DFT results

[r²SCAN+rVV10] RbYMgBr6 [P-31c]: V/N = 35.4 A^3/atom
[r²SCAN+rVV10] C24H16Cu2FeI4N8 [P-1]: calculated energy gap = 1.85 eV